Calculated properties

* Al8SbAs7 (F-43m), interstitial Ar, an ordered alloy: DD-RSH-CAM dNN(Ar–Al) at q = 0 2.61 Å